Simulation summary

crystal & method & remark & thermochemical reaction threshold ΔE(0 K) [eV] \\
\hline
gas-phase dissociative ionization e⁻ + Zn(allyl)Me → Zn(allyl) + CH3⁺ + 2 e⁻ & B2GP-PLYP-D3(BJ)//ωB97X-D3(BJ) & not checked against measurements & 12.73 \\
gas-phase ion-pair dissociation e⁻ + RuOI$_{2}$ → RuI$_{2}$⁺ + O⁻ + e⁻ & CCSD(T)//ωB97X-D3(BJ) & not checked against measurements; some of this molecule's thresholds have a large triples correction; a ground state's spin is unsure & 12.00 \\
gas-phase dissociative electron attachment e⁻ + Ru(MeCp)2 → Ru(MeCp) + MeCp⁻ & B2GP-PLYP-D3(BJ)//ωB97X-D3(BJ) & not checked against measurements & 4.64 \\
the gas-phase dissociative electron attachment e⁻ + GaCl(OiPr) → Ga(OiPr) + Cl⁻ & ωB97M-V//ωB97X-D3(BJ) & not checked against measurements & -1.48 \\
the gas-phase dissociative ionization e⁻ + GeHCl2 → GeHCl⁺ + Cl + 2 e⁻ & PBE0-D3(BJ)//ωB97X-D3(BJ) & not checked against measurements & 11.97 \\
electron ionization of gaseous NbBr with loss of a neutral bromine atom to leave Nb⁺ + 2e⁻ & r2SCAN-D4//ωB97X-D3(BJ) & not checked against measurements; includes a large, rough spin-orbit shift; an atom's spin-orbit lowering may be too small & 10.99 \\
the gas-phase dissociative electron attachment e⁻ + Ta(SH)4 → Ta(SH)3 + SH⁻ & PBE0-D3(BJ)//ωB97X-D3(BJ) & not checked against measurements; a ground state's spin is unsure & 1.66 \\
gas-phase dissociative electron attachment e⁻ + SbH2Me → SbH2 + CH3⁻ & r2SCAN-D4//ωB97X-D3(BJ) & not checked against measurements & 2.31 \\